Computed values

Crystal & Case & Method & Remark & Result \\
\hline
amorphous InGaZnO4 with 6.9 OH/nm² & reaction O-SiHCl2* + H2O → O-SiHCl(OH)* + HCl (co-reactant's ligand exchange; following O-H* + SiHCl3 → O-SiHCl2* + HCl; the grafted Si is bonded to one O of the surface), slab model with a 1.16 nm² lateral cell & transition-state theory on RPBE//r2SCAN+rVV10 & r2SCAN+rVV10 missed its lab check on barriers; a higher saddle may lie on the way; a lower path may exist; one patch of a glass that a learned potential made & decadic logarithm of the rate per available site in 1/s, from the gas phase over the barrier, at 1 Torr and 100 °C -15.1; decadic logarithm of the rate per available site in 1/s, from the gas phase over the barrier, at 1 Torr and 200 °C -11.7; decadic logarithm of the rate per available site in 1/s, from the gas phase over the barrier, at 1 Torr and 300 °C -9.5; decadic logarithm of the rate per available site in 1/s, from the gas phase over the barrier, at 1 Torr and 400 °C -7.9; log10 k (s⁻¹) for barrier crossing from the adsorbed state, 100 °C -6.9; log10 k (s⁻¹) for barrier crossing from the adsorbed state, 200 °C -2.9 \\
Ge(110):H (1 H per top Ge) & etch step (*Ge)(*GeH)2GeI + HI(g) → (*GeH)2GeI2 + *GeH (HI breaking the Ge-Ge back bond), simulation box with 1.36 nm² in-plane area & transition-state theory on HSE06-D3(BJ)//r2SCAN+rVV10 & r2SCAN+rVV10 missed its lab check on barriers; other bonds change too & log base 10 of the number of barrier crossings per second per open site from the gas at 25 °C and 1 Torr -24.9; log base 10 of the number of barrier crossings per second per open site from the gas at 250 °C and 1 Torr -12.8; log base 10 of the number of barrier crossings per second per open site from the gas at 600 °C and 1 Torr -6.2; log₁₀ of the surface reaction rate constant k (s⁻¹) from the adsorbed state at 25 °C -19.6; log₁₀ of the surface reaction rate constant k (s⁻¹) from the adsorbed state at 250 °C -5.9; log₁₀ of the surface reaction rate constant k (s⁻¹) from the adsorbed state at 600 °C 1.4 \\
low-quartz SiO2 (0001) surface covered with geminal silanols at 9.7 OH groups per nm² & etch step (*O)2SiF2 + ClF3(g) → (*O)SiF3 + *OClF2 (ClF3 breaking the Si-O back bond), simulation box with 1.44 nm² in-plane area & transition-state theory on HSE06-D3(BJ)//r2SCAN+rVV10 with a CCSD(T) cluster correction & r2SCAN+rVV10 missed its lab check on barriers; a lower path may exist & log base 10 of the number of barrier crossings per second per open site from the gas at 25 °C and 1 Torr -19.0; log base 10 of the number of barrier crossings per second per open site from the gas at 250 °C and 1 Torr -10.8; log base 10 of the number of barrier crossings per second per open site from the gas at 600 °C and 1 Torr -6.2; log₁₀ of the surface reaction rate constant k (s⁻¹) from the adsorbed state at 25 °C -15.2; log₁₀ of the surface reaction rate constant k (s⁻¹) from the adsorbed state at 250 °C -3.9; log₁₀ of the surface reaction rate constant k (s⁻¹) from the adsorbed state at 600 °C 2.2 \\
H-terminated Si(100)-(2×1) with one H per dimer atom & reaction Si-H* + BMe3 → Si-BMe2* + CH4 (ligand exchange on a hydrogen-ended surface), simulation box cross-sectional area: 1.18 nm2 & transition-state theory on RPBE//r2SCAN+rVV10 & not checked against measurements & decadic logarithm of the rate of passage over the barrier (s⁻¹ per empty site) starting from gas at 1 Torr and 100 °C -21.4; decadic logarithm of the rate of passage over the barrier (s⁻¹ per empty site) starting from gas at 1 Torr and 200 °C -16.9; decadic logarithm of the rate of passage over the barrier (s⁻¹ per empty site) starting from gas at 1 Torr and 300 °C -13.9; decadic logarithm of the rate of passage over the barrier (s⁻¹ per empty site) starting from gas at 1 Torr and 400 °C -11.8 \\
(2×1)-reconstructed Si0.5Ge0.5(100) surface with each dimer atom terminated by one chlorine atom & etch step H(g) → H (on the site's neighbour Si), with the surface's Si-Si parted (the first reaction of H• near the Ge-Si back bond of (*Ge)(*Si)(*SiCl)GeCl), near the site: one Si that starts bonded to Si at 2.35, Si at 2.37, Si at 2.38 and Ge at 2.41 Å, 1.22 nm² cell & transition-state theory on HSE06-D3(BJ)//r2SCAN+rVV10 & this method missed its lab check on barriers; another bond may react more easily; one random arrangement of the alloy; semilocal DFT tends to lower or remove radicals' barriers; the saddle may be that of another motion & log base 10 of the number of barrier crossings per second per open site from the gas at 25 °C and 1 Torr 4.1; log base 10 of the number of barrier crossings per second per open site from the gas at 250 °C and 1 Torr 4.6; log base 10 of the number of barrier crossings per second per open site from the gas at 600 °C and 1 Torr 4.9 \\
surface-fluorinated wurtzite ZnO(10-10), θ(F) = 11.9 nm⁻² & ligand transfer F* + SiH2Cl2 → Cl* + SiH2FCl, which hands Cl to a top Zn atom (originally bonded to 4 F and 1 O), periodic surface cell, 1.34 nm² in area & transition-state theory on HSE06-D3(BJ)//r2SCAN+rVV10 & r2SCAN+rVV10 missed its lab check on barriers; the surface is metastable, as it has a lower form & log10 of the rate in s⁻¹ at which a free site reacts over the barrier with the gas at 1 Torr, 150 °C 0.6; log10 of the rate in s⁻¹ at which a free site reacts over the barrier with the gas at 1 Torr, 250 °C 0.6; log10 of the rate in s⁻¹ at which a free site reacts over the barrier with the gas at 1 Torr, 350 °C 0.7; log10 k (k in s⁻¹) at 150 °C, starting from the adsorbed state 5.7; log10 k (k in s⁻¹) at 250 °C, starting from the adsorbed state 6.8; log10 k (k in s⁻¹) at 350 °C, starting from the adsorbed state 7.6 \\
H-covered InN(000-1) surface & reaction Ga(CH3)3(g) + H* → Ga(CH3)2* + CH4(g) (exchange with a surface group; the molecule's C atom bonds to the surface group's H atom, and the rest of the molecule stays on the surface) at a surface N atom, 75% H coverage of the top-layer atoms, lateral cell area 1.30 nm² & transition-state theory on r2SCAN+rVV10 & not checked against measurements & decadic logarithm of the rate per available site in 1/s, from the gas phase over the barrier, at 1 Torr and 400 °C 2.0; decadic logarithm of the rate per available site in 1/s, from the gas phase over the barrier, at 1 Torr and 550 °C 1.7; decadic logarithm of the rate per available site in 1/s, from the gas phase over the barrier, at 1 Torr and 700 °C 1.4; log10 k (s⁻¹) for barrier crossing from the adsorbed state, 400 °C 2.6; log10 k (s⁻¹) for barrier crossing from the adsorbed state, 550 °C 4.6; log10 k (s⁻¹) for barrier crossing from the adsorbed state, 700 °C 6.1 \\
otherwise clean GaAs(111)A 2×2 surface & reaction PH3(g) + Cl* → PH2* + HCl(g) (exchange with a surface group; the molecule's H atom bonds to the surface group's Cl atom, and the rest of the molecule stays on the surface) at a surface Ga atom, H on an adjacent As, 1.66 nm² surface cell & transition-state theory on RPBE//r2SCAN+rVV10 & not checked against measurements; the saddle may be that of another motion & decadic logarithm of the rate per available site in 1/s, from the gas phase over the barrier, at 1 Torr and 400 °C -6.5; decadic logarithm of the rate per available site in 1/s, from the gas phase over the barrier, at 1 Torr and 550 °C -4.6; decadic logarithm of the rate per available site in 1/s, from the gas phase over the barrier, at 1 Torr and 700 °C -3.3 \\
hydroxylated beta-Ga2O3 (010) surface with 5.8 terminal and 5.8 bridging OH groups per square nanometre & reaction O-H* + SnCl4 → O-SnCl3* + HCl (first ligand exchange), slab model with a 1.37 nm² lateral cell & transition-state theory on rev-vdW-DF2//r2SCAN+rVV10 & r2SCAN+rVV10 missed its lab check on barriers & decadic logarithm of the rate per available site in 1/s, from the gas phase over the barrier, at 1 Torr and 300 °C 1.6; decadic logarithm of the rate per available site in 1/s, from the gas phase over the barrier, at 1 Torr and 400 °C 1.3; log10 k (s⁻¹) for barrier crossing from the adsorbed state, 100 °C -3.3; log10 k (s⁻¹) for barrier crossing from the adsorbed state, 200 °C 0.0; log10 k (s⁻¹) for barrier crossing from the adsorbed state, 300 °C 2.2; log10 k (s⁻¹) for barrier crossing from the adsorbed state, 400 °C 3.7 \\
a-Si3N4 (4.3 F nm⁻², 4.3 NH nm⁻²) & etch step (*N)3SiF + CF4(g) → (*N)2SiF2 + *N(CF3) (CF4 breaking the Si-N back bond), reacting Si: initial d(Si-F) = 1.58 Å, d(Si-N) = 1.73, 1.77, 1.80 Å, 1.73 Å bond broken, 1.16 nm² supercell & transition-state theory on rev-vdW-DF2//r2SCAN+rVV10 & r2SCAN+rVV10 missed its lab check on barriers; a lower path may exist; a structure isn't fully relaxed; its edge-sharing tetrahedra may be unusually reactive; one patch of a glass that a learned potential made; one site of one small amorphous model; the surface is metastable, as it has a lower form & log base 10 of the number of barrier crossings per second per open site from the gas at 25 °C and 1 Torr -52.2; log base 10 of the number of barrier crossings per second per open site from the gas at 250 °C and 1 Torr -28.8; log base 10 of the number of barrier crossings per second per open site from the gas at 600 °C and 1 Torr -16.1; log₁₀ of the surface reaction rate constant k (s⁻¹) from the adsorbed state at 25 °C -45.7; log₁₀ of the surface reaction rate constant k (s⁻¹) from the adsorbed state at 250 °C -21.0; log₁₀ of the surface reaction rate constant k (s⁻¹) from the adsorbed state at 600 °C -7.8 \\
(0001)-oriented 4H-SiC in which every outermost silicon atom carries one hydrogen atom & etch step (*C)3Si• + SF4(g) → (*C)3SiF + SF3(g) (the dangling bond taking F from SF4), simulation box with 0.98 nm² in-plane area & transition-state theory on r2SCAN+rVV10 & this method missed its lab check on barriers; on the hexagonally stacked one of this polytype's two terraces; semilocal DFT tends to lower or remove radicals' barriers & log base 10 of the number of barrier crossings per second per open site from the gas at 25 °C and 1 Torr -0.8; log base 10 of the number of barrier crossings per second per open site from the gas at 250 °C and 1 Torr 0.7; log base 10 of the number of barrier crossings per second per open site from the gas at 600 °C and 1 Torr 1.6; log₁₀ of the surface reaction rate constant k (s⁻¹) from the adsorbed state at 25 °C 4.8; log₁₀ of the surface reaction rate constant k (s⁻¹) from the adsorbed state at 250 °C 8.4; log₁₀ of the surface reaction rate constant k (s⁻¹) from the adsorbed state at 600 °C 10.3 \\
zinc-blende-structure ZnS(110), clean & etch step CH2F2(g) → CH2F (on 1 S) + F (on 1 Zn) (CH2F2 breaking its C-F bond), periodic surface cell, 1.22 nm² in area & transition-state theory on HSE06-D3(BJ)//r2SCAN+rVV10 & not checked against measurements & log10 of the rate in s⁻¹ at which a free site reacts over the barrier with the gas at 1 Torr, 25 °C -18.3; log10 of the rate in s⁻¹ at which a free site reacts over the barrier with the gas at 1 Torr, 250 °C -9.7; log10 of the rate in s⁻¹ at which a free site reacts over the barrier with the gas at 1 Torr, 600 °C -4.9; log10 k (k in s⁻¹) at 25 °C, starting from the adsorbed state -12.9; log10 k (k in s⁻¹) at 250 °C, starting from the adsorbed state -2.2; log10 k (k in s⁻¹) at 600 °C, starting from the adsorbed state 3.4 \\
otherwise H-terminated GaN(0001) slab with its in-plane lattice constants strained by +3.0% & reaction NH3(g) + CH3* → NH2* + CH4(g) (exchange with a surface group; the molecule's H atom bonds to the surface group's C atom, and the rest of the molecule stays on the surface) at a surface Ga atom, 3/4 ML H, with an H-terminated Ga neighbour, 1.11 nm² supercell & transition-state theory on ωB97M-V//r2SCAN+rVV10 & not checked against measurements & decadic logarithm of the rate per available site in 1/s, from the gas phase over the barrier, at 1 Torr and 700 °C 3.4; decadic logarithm of the rate per available site in 1/s, from the gas phase over the barrier, at 1 Torr and 900 °C 3.2; decadic logarithm of the rate per available site in 1/s, from the gas phase over the barrier, at 1 Torr and 1100 °C 3.1; log10 k (s⁻¹) for barrier crossing from the adsorbed state, 700 °C 4.9; log10 k (s⁻¹) for barrier crossing from the adsorbed state, 900 °C 6.3; log10 k (s⁻¹) for barrier crossing from the adsorbed state, 1100 °C 7.3 \\
(100) surface of β-ZrF4 & ligand transfer F* + TiCl4 → Cl* + TiFCl3, which hands Cl to a top Zr atom (originally bonded to 6 F; already with 2 Cl in place of as many F), periodic surface cell, 1.54 nm² in area & transition-state theory on HSE06-D3(BJ)//r2SCAN+rVV10 & r2SCAN+rVV10 missed its lab check on barriers; a higher saddle may lie on the way; other bonds change too; the barrier may be largely the molecule's release from another site; the products lie above the transition state; the saddle may be that of another motion & log10 of the rate in s⁻¹ at which a free site reacts over the barrier with the gas at 1 Torr, 150 °C 3.4; log10 of the rate in s⁻¹ at which a free site reacts over the barrier with the gas at 1 Torr, 250 °C 2.7; log10 of the rate in s⁻¹ at which a free site reacts over the barrier with the gas at 1 Torr, 350 °C 2.3; log10 k (k in s⁻¹) at 150 °C, starting from the adsorbed state 7.5; log10 k (k in s⁻¹) at 250 °C, starting from the adsorbed state 8.4; log10 k (k in s⁻¹) at 350 °C, starting from the adsorbed state 9.0 \\
hydroxylated bixbyite In2O3(111) with 3.4 bridging OH/nm² & reaction O-InMe2* + H2O2 → O-InMe(OMe)* + H2O (oxidant's insertion; following O-H* + InMe3 → O-InMe2* + CH4; the grafted In is bonded to one O and one OH of the surface), slab model with a 1.78 nm² lateral cell & transition-state theory on RPBE//r2SCAN+rVV10 & not checked against measurements; a higher saddle may lie on the way; a lower path may exist; other bonds change too; the barrier may be largely the molecule's release from another site & decadic logarithm of the rate per available site in 1/s, from the gas phase over the barrier, at 1 Torr and 300 °C -5.3; decadic logarithm of the rate per available site in 1/s, from the gas phase over the barrier, at 1 Torr and 400 °C -4.4; log10 k (s⁻¹) for barrier crossing from the adsorbed state, 100 °C -4.7; log10 k (s⁻¹) for barrier crossing from the adsorbed state, 200 °C -1.1; log10 k (s⁻¹) for barrier crossing from the adsorbed state, 300 °C 1.3; log10 k (s⁻¹) for barrier crossing from the adsorbed state, 400 °C 3.0 \\
adsorbate-free RuO2(110) & reaction H2 → H* + H* (dissociative adsorption), slab model with a 1.18 nm² lateral cell & transition-state theory on rev-vdW-DF2//r2SCAN+rVV10 & r2SCAN+rVV10 missed its lab check on barriers; its electronic state is in doubt; r2SCAN+rVV10's magnetism here may be an artefact & decadic logarithm of the rate per available site in 1/s, from the gas phase over the barrier, at 1 Torr and 100 °C 4.9; decadic logarithm of the rate per available site in 1/s, from the gas phase over the barrier, at 1 Torr and 200 °C 4.6; decadic logarithm of the rate per available site in 1/s, from the gas phase over the barrier, at 1 Torr and 300 °C 4.4; decadic logarithm of the rate per available site in 1/s, from the gas phase over the barrier, at 1 Torr and 400 °C 4.2; log10 k (s⁻¹) for barrier crossing from the adsorbed state, 100 °C 8.5; log10 k (s⁻¹) for barrier crossing from the adsorbed state, 200 °C 9.3 \\
H-passivated Ge(001)-(2×1) & reaction BCl3(g) + H* → BCl2* + HCl(g) (exchange with a surface group; the two bonds swap partners) at a surface Sn atom next to Ge, slab model with a 2.56 nm² lateral cell & transition-state theory on r2SCAN+rVV10 & not checked against measurements & decadic logarithm of the rate per available site in 1/s, from the gas phase over the barrier, at 1 Torr and 300 °C -7.1; decadic logarithm of the rate per available site in 1/s, from the gas phase over the barrier, at 1 Torr and 400 °C -5.7; decadic logarithm of the rate per available site in 1/s, from the gas phase over the barrier, at 1 Torr and 500 °C -4.6; log10 k (s⁻¹) for barrier crossing from the adsorbed state, 300 °C 1.2; log10 k (s⁻¹) for barrier crossing from the adsorbed state, 400 °C 3.0; log10 k (s⁻¹) for barrier crossing from the adsorbed state, 500 °C 4.3 \\
hydroxylated monoclinic ZrO2(001), with 7.5 bridging OH per nm² & etch step *Zr + *OH + HI(g) → *Zr-I + H2O(g) (HI turning OH into H2O), 1.07 nm² cell & transition-state theory on rev-vdW-DF2//r2SCAN+rVV10 & not checked against measurements; a barrierless path may exist; the products lie above the transition state & log base 10 of the number of barrier crossings per second per open site from the gas at 600 °C and 1 Torr 4.0; log₁₀ of the surface reaction rate constant k (s⁻¹) from the adsorbed state at 25 °C 10.7; log₁₀ of the surface reaction rate constant k (s⁻¹) from the adsorbed state at 250 °C 11.1; log₁₀ of the surface reaction rate constant k (s⁻¹) from the adsorbed state at 600 °C 11.3 \\
clean (110) surface of GaP & etch step CH2F2(g) → CH2F (on 1 P) + F (on 1 Ga) (CH2F2 breaking its C-F bond), periodic surface cell, 1.25 nm² in area & transition-state theory on RPBE//r2SCAN+rVV10 & not checked against measurements & log10 of the rate in s⁻¹ at which a free site reacts over the barrier with the gas at 1 Torr, 25 °C -18.9; log10 of the rate in s⁻¹ at which a free site reacts over the barrier with the gas at 1 Torr, 250 °C -10.1; log10 of the rate in s⁻¹ at which a free site reacts over the barrier with the gas at 1 Torr, 600 °C -5.2 \\
adsorbate-free InP(110) & reaction WF6 → WF5* + F* (dissociative adsorption), slab model with a 1.47 nm² lateral cell & transition-state theory on HSE06-D3(BJ)//r2SCAN+rVV10 & r2SCAN+rVV10 missed its lab check on barriers & decadic logarithm of the rate per available site in 1/s, from the gas phase over the barrier, at 1 Torr and 100 °C 1.5; decadic logarithm of the rate per available site in 1/s, from the gas phase over the barrier, at 1 Torr and 200 °C 1.4; decadic logarithm of the rate per available site in 1/s, from the gas phase over the barrier, at 1 Torr and 300 °C 1.5; decadic logarithm of the rate per available site in 1/s, from the gas phase over the barrier, at 1 Torr and 400 °C 1.5; log10 k (s⁻¹) for barrier crossing from the adsorbed state, 100 °C 2.4; log10 k (s⁻¹) for barrier crossing from the adsorbed state, 200 °C 4.6 \\
amorphous Si2N2O surface bearing 1.7 NH2 groups, 3.4 OH groups and 3.4 NH groups per square nanometer & etch step (*NH)2(*O)SiF + HCl(g) → (*NH)2SiClF + *OH (HCl breaking the Si-O back bond), site: Si, initial bonds (Å): F 1.59, O 1.64, N 1.69, N 1.71, bond broken: 1.64 Å, cell area: 1.18 nm² & transition-state theory on rev-vdW-DF2//r2SCAN+rVV10 & r2SCAN+rVV10 missed its lab check on barriers; a higher saddle may lie on the way; its edge-sharing tetrahedra may be unusually reactive; one patch of a glass that a learned potential made; one site of one small amorphous model; the surface is metastable, as it has a lower form & log base 10 of the number of barrier crossings per second per open site from the gas at 250 °C and 1 Torr -7.8; log base 10 of the number of barrier crossings per second per open site from the gas at 600 °C and 1 Torr -3.6 \\
hydroxylated monoclinic HfO2(-111) with 2.3×10¹⁴ cm⁻² terminal and 2.3×10¹⁴ cm⁻² bridging OH groups & reaction O-Ta(NMe2)4* + H2O → O-Ta(NMe2)3(OH)* + HNMe2 (co-reactant's ligand exchange; following O-H* + Ta(NMe2)5 → O-Ta(NMe2)4* + HNMe2; the grafted Ta is bonded to one O and one OH of the surface), slab model with a 1.31 nm² lateral cell & transition-state theory on ωB97M-V//r2SCAN+rVV10 & r2SCAN+rVV10 missed its lab check on barriers; a barrierless path may exist; the barrier may be largely the molecule's release from another site & decadic logarithm of the rate per available site in 1/s, from the gas phase over the barrier, at 1 Torr and 200 °C -0.6; decadic logarithm of the rate per available site in 1/s, from the gas phase over the barrier, at 1 Torr and 300 °C -0.1; decadic logarithm of the rate per available site in 1/s, from the gas phase over the barrier, at 1 Torr and 400 °C 0.2; log10 k (s⁻¹) for barrier crossing from the adsorbed state, 100 °C -3.4; log10 k (s⁻¹) for barrier crossing from the adsorbed state, 200 °C 0.2; log10 k (s⁻¹) for barrier crossing from the adsorbed state, 300 °C 2.5 \\
amorphous GaF3 & ligand transfer F* + SiCl2(CH3)2 → Cl* + SiFCl(CH3)2, which hands Cl to a top Ga atom (originally bonded to 5 F), 1.39 nm² cell & transition-state theory on RPBE//r2SCAN+rVV10 & r2SCAN+rVV10 missed its lab check on barriers; one site of one small amorphous model & log10 of the rate in s⁻¹ at which a free site reacts over the barrier with the gas at 1 Torr, 150 °C -7.8; log10 of the rate in s⁻¹ at which a free site reacts over the barrier with the gas at 1 Torr, 250 °C -6.3; log10 of the rate in s⁻¹ at which a free site reacts over the barrier with the gas at 1 Torr, 350 °C -5.2 \\
hydroxylated α-Al2O3(0001), with 15.3 bridging OH per nm² & reaction O-AlEt2* + H2O2 → O-AlEt(OEt)* + H2O (oxidant's insertion; following O-H* + AlEt3 → O-AlEt2* + C2H6; the grafted Al is bonded to one O and one OH of the surface), 1.37 nm² cell & transition-state theory on rev-vdW-DF2//r2SCAN+rVV10 & not checked against measurements & decadic logarithm of the rate per available site in 1/s, from the gas phase over the barrier, at 1 Torr and 400 °C 4.6; log10 k (s⁻¹) for barrier crossing from the adsorbed state, 100 °C 8.2; log10 k (s⁻¹) for barrier crossing from the adsorbed state, 200 °C 9.1; log10 k (s⁻¹) for barrier crossing from the adsorbed state, 300 °C 9.6; log10 k (s⁻¹) for barrier crossing from the adsorbed state, 400 °C 10.0 \\
otherwise adsorbate-free GaSb(110) surface & reaction H2(g) + CH3* → H* + CH4(g) (exchange with a surface group; the molecule's H atom bonds to the surface group's C atom, and the rest of the molecule stays on the surface) at a surface Ga atom, H on an adjacent Sb, 1.58 nm² surface cell & transition-state theory on ωB97M-V//r2SCAN+rVV10 & not checked against measurements & decadic logarithm of the rate per available site in 1/s, from the gas phase over the barrier, at 1 Torr and 400 °C -9.4; decadic logarithm of the rate per available site in 1/s, from the gas phase over the barrier, at 1 Torr and 550 °C -7.1; decadic logarithm of the rate per available site in 1/s, from the gas phase over the barrier, at 1 Torr and 700 °C -5.5 \\